{"formula": "Hg3SnF6", "sg": "R-3", "xc": "r2SCAN", "V/N [Å³ per atom]": 17.9}
{"formula": "FeIr3", "sg": "Pm-3m", "xc": "r2SCAN", "V/N [Å³ per atom]": 13.8}
{"formula": "LiIr2Zn2", "sg": "R-3m", "xc": "r²SCAN+rVV10", "V/N [Å³ per atom]": 13.6}
{"formula": "zirconium nitride iodide", "sg": "Ama2", "xc": "r²SCAN+rVV10", "V/N [Å³ per atom]": 25.3}